When Lu3Os2Ga9 (Immm) is calculated with DFT-r2SCAN, the ΔEf is -0.5 eV atom⁻¹. We ran DFT-r2SCAN on orthorhombic nickel gallium sulfide (Ni2GaS3) (Pnma) and found that its ΔEf is -0.5 eV atom⁻¹.